Computed values

r2SCAN+U run on Ba2CrHfO6 (I4/mmm) finished: volume per atom = 13.2 A^3/atom